Task: estimate the r2SCAN with semicore states result for an O atom (bonded to 2 In and 1 Ga at 1.79 to 2.19 Å) in amorphous In-Ga-Zn oxide (In:Ga:Zn = 2:3:1) (defect-free, quenched sample 7) (remark: such values missed their lab check; a learned potential made the glass).
Answer: nuclear quadrupole coupling constant C_Q of ¹⁷O 6.20 MHz

Task: estimate the LAK on r2SCAN geometries result for an O atom (bonded to 1 In, 1 Ga and 2 Zn; 2.90 Å from the defect) at an O vacancy holding one H (charge -1; as H on metal; the missing O was bonded to 3 In and 1 Zn; nearest metals In at 2.0 Å, Zn at 2.4 Å, In at 2.4 Å, In at 2.5 Å and Zn at 2.9 Å) in amorphous indium gallium zinc oxide with an atomic ratio of In:Ga:Zn = 2:1:3 (remark: such values missed their lab check; a learned potential made the glass; metals trap two of the electrons, and in HSE06 such forms are almost never as stable as charge +1; includes a lasting rearrangement of the glass).
Answer: nuclear quadrupole coupling constant C_Q of ¹⁷O -1.86 MHz

Q: What does HSE06 on r2SCAN geometries give for an O atom (bonded to 3 In and 1 Ga; 3.45 Å from the defect) at interstitial H (charge +1; as a hydroxyl; nearest metals Ga at 2.4 Å, In at 2.6 Å, Ga at 2.7 Å, Ga at 2.7 Å and In at 3.2 Å) in amorphous indium gallium zinc oxide with an atomic ratio of In:Ga:Zn = 3:2:1 (remark: such values missed their lab check; a learned potential made the glass)?
A: The nuclear quadrupole coupling constant C_Q of ¹⁷O is 3.02 MHz.

Q: What does LAK on r2SCAN geometries give for an O atom (bonded to 1 In, 1 Ga and 1 Zn; 2.81 Å from the defect) at an O vacancy holding two H (charge +2; as one H on metal and a hydroxyl; the missing O was bonded to 3 Ga and 1 Zn; nearest metals Ga at 1.8 Å, Ga at 2.0 Å, Ga at 2.4 Å, Zn at 2.7 Å and Ga at 3.5 Å) in amorphous indium gallium zinc oxide with an atomic ratio of In:Ga:Zn = 1:4:1 (remark: such values missed their lab check; a learned potential made the glass)?
A: The nuclear quadrupole coupling constant C_Q of ¹⁷O is 4.79 MHz.

Q: What does DFT-r2SCAN give for an O atom (bonded to 4 In; 3.10 Å from the defect) at interstitial H (charge +1; as a hydroxyl; nearest metals Zn at 2.4 Å, In at 2.5 Å, Zn at 2.5 Å, In at 2.9 Å and Zn at 3.1 Å) in amorphous indium zinc oxide with an atomic In:Zn ratio of 2:1 (remark: such values missed their lab check; a learned potential made the glass)?
A: The nuclear quadrupole coupling constant C_Q of ¹⁷O is -1.16 MHz and the η_Q is 0.84.

Q: What does LAK on r2SCAN geometries give for an O atom (bonded to 2 In and 1 Ga at 1.85 to 2.09 Å) in amorphous indium gallium oxide with an atomic In:Ga ratio of 1:1 (sample 5, generated by quenching, no defect introduced) (remark: such values missed their lab check; a learned potential made the glass)?
A: The nuclear quadrupole coupling constant C_Q of ¹⁷O is 5.48 MHz.

Q: What does HSE06 on r2SCAN geometries give for an O atom (bonded to 3 Ga; 2.54 Å from the defect) at interstitial H (charge -1; as H on metal; nearest metals Ga at 1.6 Å, In at 2.1 Å, Ga at 3.0 Å, Ga at 3.0 Å and Ga at 3.3 Å) in amorphous indium gallium oxide with an atomic In:Ga ratio of 1:5 (remark: such values missed their lab check; a learned potential made the glass; usually not the lowest form at this charge)?
A: The nuclear quadrupole coupling constant C_Q of ¹⁷O is 6.00 MHz.

Q: What does HSE06 on r2SCAN geometries give for an O atom (bonded to 4 In; 2.84 Å from the defect) at an O vacancy holding two H (charge +2; as one H on metal and a hydroxyl; the missing O was bonded to 2 In and 1 Zn; nearest metals Zn at 1.8 Å, In at 2.2 Å, In at 2.5 Å, In at 3.4 Å and In at 3.4 Å) in amorphous indium zinc oxide with an atomic In:Zn ratio of 5:1 (remark: such values missed their lab check; a learned potential made the glass)?
A: The nuclear quadrupole coupling constant C_Q of ¹⁷O is 2.59 MHz.

Q: What does HSE06 on r2SCAN geometries give for an O atom (bonded to 4 In and 1 Zn; to 3 In and 1 Zn without the defect; 2.96 Å from the defect) at an O vacancy holding one H (charge -1; as H on metal; the missing O was bonded to 3 In; nearest metals In at 2.1 Å, In at 2.2 Å, In at 2.3 Å, Zn at 3.1 Å and Zn at 3.2 Å) in amorphous indium zinc oxide with an atomic In:Zn ratio of 1:1 (remark: such values missed their lab check; a learned potential made the glass; it may ionize in a larger cell; metals trap two of the electrons, and in HSE06 such forms are almost never as stable as charge +1)?
A: The nuclear quadrupole coupling constant C_Q of ¹⁷O is -1.61 MHz.

Task: estimate the LAK on r2SCAN geometries result for an O atom (bonded to 2 Ga and 2 Zn; 3.82 Å from the defect) at interstitial H (charge +1; as a hydroxyl; nearest metals Ga at 2.3 Å, Zn at 2.3 Å, Ga at 2.7 Å, Ga at 3.0 Å and Ga at 3.6 Å) in amorphous Ga-Zn oxide (Ga:Zn = 5:1) (remark: such values missed their lab check; a learned potential made the glass).
Answer: nuclear quadrupole coupling constant C_Q of ¹⁷O 3.21 MHz

Q: What does DFT-r2SCAN give for an O atom (bonded to 3 In and 1 Zn; 3.12 Å from the defect) at an O vacancy holding two H (charge +2; as one H on metal and a hydroxyl; the missing O was bonded to 1 Ga and 2 Zn; nearest metals Ga at 1.9 Å, Zn at 2.0 Å, Zn at 2.5 Å, Ga at 3.3 Å and Zn at 3.4 Å) in amorphous In-Ga-Zn oxide (In:Ga:Zn = 1:1:2) (remark: such values missed their lab check; a learned potential made the glass)?
A: The nuclear quadrupole coupling constant C_Q of ¹⁷O is 2.91 MHz and the η_Q is 0.41.

Task: estimate the r2SCAN with semicore states result for an O atom (bonded to 3 In and 1 Ga at 1.94 to 2.27 Å) in amorphous indium gallium oxide with an atomic In:Ga ratio of 2:1 (sample 3, generated by quenching, no defect introduced) (remark: such values missed their lab check; a learned potential made the glass; the sign means little, as η is near 1).
Answer: nuclear quadrupole coupling constant C_Q of ¹⁷O 2.00 MHz

Task: estimate the DFT-r2SCAN result for an O atom (bonded to 2 Ga and 1 Zn; 3.05 Å from the defect) at an O vacancy (charge +2; the missing O was bonded to 1 Ga and 2 Zn; nearest metals Ga at 2.3 Å, Zn at 2.4 Å, Zn at 2.9 Å, Ga at 2.9 Å and Ga at 3.1 Å) in amorphous gallium zinc oxide with an atomic Ga:Zn ratio of 1:1 (remark: such values missed their lab check; a learned potential made the glass).
Answer: nuclear quadrupole coupling constant C_Q of ¹⁷O 4.29 MHz and η_Q 0.20

Q: What does LAK on r2SCAN geometries give for an O atom (bonded to 3 In and 1 Zn; 3.03 Å from the defect) at an O vacancy (charge 0; the missing O was bonded to 4 In; nearest metals In at 1.9 Å, In at 2.3 Å, In at 2.6 Å, In at 2.6 Å and In at 2.8 Å) in amorphous In-Ga-Zn oxide (In:Ga:Zn = 3:1:1) (remark: such values missed their lab check; a learned potential made the glass; it may ionize in a larger cell)?
A: The nuclear quadrupole coupling constant C_Q of ¹⁷O is -1.23 MHz.

Task: estimate the r2SCAN with semicore states result for an O atom (bonded to 3 Ga at 1.90 to 1.92 Å) in amorphous Ga2O3 (a-Ga2O3) (sample 7, generated by quenching, no defect introduced) (remark: such values missed their lab check; a learned potential made the glass).
Answer: nuclear quadrupole coupling constant C_Q of ¹⁷O 5.59 MHz

Task: estimate the LAK on r2SCAN geometries result for an O atom (bonded to 2 In and 1 Ga; 2.84 Å from the defect) at an O vacancy with one H 2.1 Å away (charge -1; as H on metal; the missing O was bonded to 2 In and 1 Ga; the metals nearest to the vacant site are Ga at 1.5 Å, In at 1.7 Å, In at 2.3 Å, Ga at 3.8 Å and In at 3.9 Å) in amorphous indium gallium zinc oxide with an atomic ratio of In:Ga:Zn = 2:1:1 (remark: such values missed their lab check; a learned potential made the glass; metals trap two of the electrons, and in HSE06 such forms are almost never as stable as charge +1).
Answer: nuclear quadrupole coupling constant C_Q of ¹⁷O 5.22 MHz